Formula  Symmetry  Case  Method  Remark  Result
surface reaction Hf(HBr)(NH)Br2_ads → Hf(NH)Br2_ads + HBr_ads at the Hf/N-terminated (100) surface of HfN  -  -  optB88-vdW//rev-vdW-DF2  the same calculation in rev-vdW-DF2 missed its lab check; freeing the products takes more than this barrier; a reactant or product has no intact minimum; further bonds break past the saddle  activation barrier from the adsorbed reactant 0.09 eV
a-SiO2 (free OH areal density 1.4 nm⁻²)  -  one impact of a neutral 50 eV Ar atom, incident at 75° from the normal, on a line that passes 1.57 Å from O 0.6 Å below the top and 1.87 Å from O 0.4 Å below the top, slab at 0 K, depths below the host's highest atom, negative above it  r2SCAN molecular dynamics  one trajectory, not a mean; a learned potential made the glass  depth of the projectile (at 0.8 fs) -1.75 Å; depth of the projectile (at 5 fs) -1.58 Å; depth of the projectile (at 9.2 fs) -1.41 Å; depth of the projectile (at 13.4 fs) -1.24 Å; depth of the projectile (at 17.6 fs) -1.08 Å; depth of the projectile (at 21.9 fs) -0.94 Å
CH3N(C)CH2C(CH2)O adsorbed on the Ni (111) facet  -  -  r2SCAN+rVV10//rev-vdW-DF2  the same calculation in rev-vdW-DF2 missed its lab check  formation energy (against CH4(g), NH3(g), H2O(g) and H2(g)) 5.47 eV
dissociative electron attachment to gas-phase ZrCl3(NCO) yielding Cl⁻ and ZrCl2(NCO)  -  -  PBE0-D3(BJ)//ωB97X-D3(BJ)  not checked against measurements  thermochemical threshold energy at 0 K 1.40 eV
low-density amorphous InGaZnO4 (5.53 g/cm³)  -  O atom (bonded to 3 In and 1 Ga; 3.52 Å from the defect) at interstitial H (charge -1; as H on metal; nearest metals Ga at 1.6 Å, Zn at 2.0 Å, Ga at 2.6 Å, Zn at 3.1 Å and In at 3.2 Å)  DFT (r2SCAN)  such values missed their lab check; a learned potential made the glass; usually not the lowest form at this charge  quadrupole coupling C_Q of ¹⁷O 2.79 MHz; field-gradient asymmetry η 0.67
bare Mo(110)  -  bis(tert-butylimido)bis(dimethylamido)molybdenum adsorbed on a full inhibitor layer of acetic acid (bound by AcOH → C2H3O* + O* + ½ H2; 3.9 per nm²), less one molecule per cell,, 1.54 nm² cell, gas at 10 Pa  transition-state theory on r2SCAN+rVV10  not checked against measurements; with estimated vibrations  log10 of the equilibrium fractional coverage by the intact molecule, ignoring reactions (250 °C) -4.3
SrCo2Al9  P6/mmm  r2SCAN structure  r2SCAN with spin–orbit coupling + Boltzmann transport with a constant mean free path  not checked against measurements  transverse orbital magnetoresistance Δρ/ρ (averaged over three axes, with field times mean free path at 100 T nm) 0.78 %; transverse orbital magnetoresistance Δρ/ρ (averaged over three axes, with field times mean free path at 1000 T nm) 23 %; longitudinal orbital magnetoresistance Δρ/ρ (averaged over three axes, with field times mean free path at 100 T nm) 0.26 %; longitudinal orbital magnetoresistance Δρ/ρ (averaged over three axes, with field times mean free path at 1000 T nm) 7.6 %
N2 on Si-terminated HfSi(210) (b < c < a setting)  -  -  detailed balance with unit sticking on RPBE//rev-vdW-DF2  the same calculation in rev-vdW-DF2 missed its lab check on binding energies  log10 of the desorption rate constant in s⁻¹ (200 °C) 11.8; log10 of the desorption rate constant in s⁻¹ (300 °C) 12.2; log10 of the desorption rate constant in s⁻¹ (400 °C) 12.6